Calculated properties

| crystal | case | theory | ionization potential [eV] |
|---|---|---|---|
| chalcopyrite CdGeAs₂ | (1 1 0) facet, thickness t = 16.8 Å | PBE | 4.93 |